trigonal AlGa2Sb3 in No. 156, neutral antisite Ga on the Sb sublattice (site 1 of 6), 36-atom supercell, referenced to the pure elements / PBEsol / ΔE_f: 1.07 eV
trigonal Si2CGe in No. 156 / PET-OMat-S (machine-learned potential) / volume: 15.4 Å^3/atom